Computed values

[DFT-PBEsol] BaSrPb2O6 (P4/mmm): ρ = 7.888 g cm⁻³, average distance from each atom to its closest neighbor = 2.304 Å, a = 6.028 Å, cell parameter along the c axis = 4.259 Å, Pb-site bond length averaged over the 6 nearest neighbours = 2.131 Å
[DFT-r2SCAN] Mn4InAlB4 (Cmmm): volume per atom = 10.6 Å3/atom
[optB88-vdW] Ga6TeSe2S3, two-dimensional structure, -1.6% uniaxial strain along the shortest lattice vector (remark: doubtful): conduction band minimum below the vacuum level = 3.99 eV
[DFT-PBE] ordered In0.125Al0.875N (P3m1), lattice parameters set to GaAl7N8 values: calculated band gap E_g = 1.47 eV
[GW (G0W0 from PBE)] wurtzite BN: calculated band gap E_g = 6.83 eV [experimental value: BN (hexagonal, P63/mmc): band gap = 5.95 eV (single crystal, direct)]
[revPBE+D3] RbLuSe2 (R-3m), under +4.5% shear between [11-20] and [1-100]: calculated direct gap E_g,dir = 2.643 eV
[DFT-PBEsol] Cs3Bi (Fm-3m): bulk elastic modulus = 10 GPa
[DFT-PBEsol] C14 TiZn2 (P63/mmc), +3% biaxial strain in the (0001) plane, other dimensions held: strain energy per atom = 21.04 meV per atom, mean biaxial stress (tension positive) = 7.693 GPa